* GaAl<sub>4</sub>AsSb<sub>4</sub> [R3m, rhombohedral]: r2SCAN formation enthalpy -0.29 eV/atom
* V<sub>11</sub>Ir [Immm, orthorhombic]: vdW-DF-C09 (remark: doubtful: it includes the strain energy of another functional's geometry) formation enthalpy -0.20 eV/atom
* Y3NiCu2Al3 [P-62m]: PBEsol formation enthalpy -0.52 eV/atom
* Zr<sub>2</sub>TiVTe<sub>8</sub> [C2/m, monoclinic]: r2SCAN+D3(BJ) formation enthalpy -0.83 eV/atom
* Zr8Sn3SiGe4 [Cm]: PBEsol formation enthalpy -0.76 eV/atom
* Ga3AlP2SbAs [P1]: PBEsol formation enthalpy -0.29 eV/atom
* Sn<sub>3</sub>GeSe<sub>4</sub> [P2/c, monoclinic]: r2SCAN (remark: doubtful: it includes the strain energy of another functional's geometry) formation enthalpy -0.33 eV/atom
* IrCs2Cl4Br2 [I4/mmm, No. 139]: MACE-MPA-0 (machine-learned potential) formation enthalpy -1.30 eV/atom
* Ti4TaRu [C2/m]: r2SCAN+SOC formation enthalpy -0.27 eV/atom
* NbPt<sub>8</sub> [I4/mmm, tetragonal]: r2SCAN+SOC (remark: doubtful: it includes the strain energy of another functional's geometry) formation enthalpy -0.38 eV/atom
* SnGeO<sub>4</sub> [Pmmm, orthorhombic]: SCAN (remark: doubtful: it includes the strain energy of another functional's geometry) formation enthalpy -1.81 eV/atom
* Sr<sub>6</sub>GeO<sub>8</sub> [Fm-3m, cubic]: PBEsol formation enthalpy -2.59 eV/atom
* Au2SnBi [P-6m2]: r2SCAN formation enthalpy -0.06 eV/atom
* Zr<sub>5</sub>Te<sub>2</sub>S<sub>2</sub> [C2/m, monoclinic]: PBEsol formation enthalpy -1.18 eV/atom
* AuAl [I4/mcm, tetragonal]: r2SCAN formation enthalpy -0.34 eV/atom [experiment: AuAl (phase not stated): formation enthalpy = -18.5 kcal/mol (298 K)]
* Sc6Bi3Te2S [C2/m]: r2SCAN formation enthalpy -1.18 eV/atom
* Cs<sub>4</sub>Na<sub>2</sub>Li<sub>2</sub>Te<sub>3</sub>Se [Fmm2, orthorhombic]: PBEsol formation enthalpy -1.05 eV/atom
* Cd5HgS2Se4 [P1]: BLYP (remark: doubtful: it includes the strain energy of another functional's geometry) formation enthalpy -0.62 eV/atom
* RbKCl<sub>2</sub> [Fm-3m, cubic]: LDA (remark: doubtful: it includes the strain energy of another functional's geometry) formation enthalpy -2.06 eV/atom
* TaW<sub>4</sub>S<sub>8</sub>Se<sub>2</sub> [Cm, monoclinic]: SevenNet-0 (machine-learned potential) (remark: doubtful: it includes the strain energy of another functional's geometry) formation enthalpy -0.84 eV/atom
* Ta8Ru [I4/mmm]: PET-OMat-S (machine-learned potential) formation enthalpy -0.13 eV/atom
* SrPbTa<sub>2</sub>O<sub>7</sub> [C2, monoclinic]: SCAN (remark: doubtful: it includes the strain energy of another functional's geometry) formation enthalpy -2.84 eV/atom
* La<sub>3</sub>YCo<sub>2</sub>In<sub>2</sub> [Cm, monoclinic]: PET-OMat-S (machine-learned potential) formation enthalpy -0.30 eV/atom
* Cs2AgF5 [P4/mmm]: SevenNet-l3i5 (machine-learned potential) (remark: doubtful: it relaxed to a cell whose proportions differ from the given one's by over 8%) formation enthalpy -2.03 eV/atom